eitelite Na2MgC2O6, substitutional Si on the C site (Si_C), 1-in-8 replacement; r²SCAN; lattice constant a 4.973 Å; unit-cell parameter c 16.20 Å; ⟨dNN⟩ (dopant site, 3-fold coordination) 1.562 Å; relative change in volume per atom 2.203 %
beta-MgMoO4, substitutional Mn on the Mg site (Mn_Mg) (site 2 of 2), 1-in-8 replacement; GGA-PBEsol; net spin magnetisation per cell 5 μB; max. atomic spin moment ms 4.054 μB